Computed values

dissociation of Ir(CH2CHCH2)(CO)3* into Ir(CO)3* and CH2CHCH2* on the Ir(211) surface precovered with CH2CHCH2 at 2.2 nm⁻², A = 1.82 nm²; rev-vdW-DF2 (remark: this method missed its lab check on clean surfaces' barriers; it may split as it lands; only an estimate, as no saddle converged); forward activation barrier from the adsorbed reactant: 0.48 eV
reaction NiCp(NO)* → Ni(cyclo[CCHCHCHCH])(NO)* + H* on Al/Ni-terminated NiAl(110) precovered with 2.1 CH3CH(CH2)CH3 per nm², A = 0.94 nm²; r2SCAN+rVV10//rev-vdW-DF2 (remark: the same calculation in rev-vdW-DF2 missed its lab check on clean surfaces' barriers); forward activation barrier from the adsorbed reactant: 1.76 eV; apparent activation energy relative to the gas-phase reactant: -1.06 eV; coverage-induced shift of the transition-state energy from its clean-surface value, both relative to the gas phase: -0.08 eV
the reaction Ru(dmpd)2* → Ru(dmpd)* + dmpd* on Ru(10-15) precovered with 5.9 NH per nm², 1.69 nm² cell, dmpd: 2,4-dimethylpentadienyl; r2SCAN+rVV10//rev-vdW-DF2 (remark: the same calculation in rev-vdW-DF2 missed its lab check on clean surfaces' barriers; the layer rearranges into a higher form than its reference, and a lower one may exist; the search may have missed a lower arrangement of the layer; DFT didn't follow the whole path); forward activation barrier from the adsorbed reactant: 0.21 eV; apparent activation energy relative to the gas-phase reactant: -1.99 eV
dissociation of adsorbed Rh(CH2CHCH2)(CO)2 into adsorbed Rh(CH2CHCH)(CO)2 and H on CH2CHCH2-precovered Rh(211) (1.9 CH2CHCH2 per nm²), A = 1.07 nm²; rev-vdW-DF2 (remark: this method missed its lab check on clean surfaces' barriers; the layer rearranges into a higher form than its reference, and a lower one may exist); forward activation barrier from the adsorbed reactant: 0.32 eV
elementary step CH3CH(CH3)OH* → CH3CH(CH3)O* + H* on Mo(110) precovered with 2.3 cyclopentadienyl groups per nm², A = 1.75 nm²; r2SCAN+rVV10//rev-vdW-DF2 (remark: the same calculation in rev-vdW-DF2 missed its lab check on clean surfaces' barriers); forward activation barrier from the adsorbed reactant: 0.26 eV